formula, symmetry, case, theory, remark, formation energy from the elements [eV atom⁻¹]
Mo4ReS9Te, Cm, -, mBEEF, doubtful: it includes the strain energy of another functional's geometry, -0.6
Ti2MnFeIr2Al2, "P-4m2, no. 115", -, DFT (r2SCAN), -, -0.7
HfZr2Ru4Ge4, "Immm, no. 71", -, hybrid DFT (HSE06), -, -0.7
Sc4AsTeSeS, Imma, Imma order with 100% unlike pairs, DFT (LDA), -, -1.7
NbPtAl, P-62m, -, DFT (PBEsol), -, -0.6
HfZr2VN4, "Cm, no. 8", -, DFT (r2SCAN), -, -1.8
TiMn2Se6, P-3m1, -, hybrid DFT (HSE06), doubtful: it includes the strain energy of another functional's geometry, -0.7
Mg2TiAu2Ga2, "R-3m, no. 166", -, SCAN+rVV10, -, -0.6
Zr3V2C3N2, I4/mmm, -, vdW-DF3-opt1, doubtful: it includes the strain energy of another functional's geometry, -1.1
BaCaV2O7, "C2, no. 5", -, r2SCAN+D3(BJ)-ATM, -, -3.0
HfH2Se2, "C2/m, no. 12", -, HSE06+D3(BJ), doubtful: it includes the strain energy of another functional's geometry, -0.9
Cd2SnS3, "Immm, no. 71", -, hybrid DFT (HSE06), doubtful: it includes the strain energy of another functional's geometry, -0.5